{"formula": "amorphous InGaZnO4 cooled from the melt at 270 K/ps", "case": "O atom (bonded to 2 Ga and 2 Zn; 3.97 Å from the defect) at an O vacancy (charge +2; the missing O was bonded to 3 In and 1 Zn; nearest metals In at 1.8 Å, Zn at 2.2 Å, In at 2.4 Å, In at 2.6 Å and Zn at 3.3 Å)", "xc": "r2SCAN meta-GGA", "remark": "not checked against measurements; a learned potential made the glass; includes a lasting rearrangement of the glass; without the cell's charged background, about 0.2 eV higher per unit of positive charge; with the core hole its sign may differ", "initial-state chemical shift of the O 1s binding energy from its mean in the defect-free film [eV]": 0.61, "initial-state O 1s core-level shift (CLS) from the same atom's binding energy in the pristine structure [eV]": 0.06}